Calculated properties

Q: What does rev-vdW-DF2 give for CHCHO/Ir(111)?
A: The shortest bond from adsorbate C to surface Ir is 2.12 Å, the shortest bond from adsorbate O to surface Ir is 2.08 Å, the C-H bond length within the adsorbate is 1.10 Å, the C-C bond length within the adsorbate is 1.43 Å and the C-O bond length within the adsorbate is 1.27 Å.